Computed values

1. FeRh12Ir3 (P4/mmm): r²SCAN largest spin moment within a sphere 3.39 μB